Simulation summary

DFT (PBEsol) gives Tl substituting for Sn in a sheet of SnPS3 (16.7% Tl) (remark: doubtful) a cell spin magnetic moment of 0.478 Bohr magnetons and a highest spin moment of any atom of 0.048 Bohr magnetons.
DFT (PBEsol) predicts that V substituting for Cd in zinc-blende CdS (F-43m) (1 in 16) (remark: doubtful: the k-mesh, or the interpolation on it, may be too coarse) has a cell spin magnetic moment of 2.926 Bohr magnetons.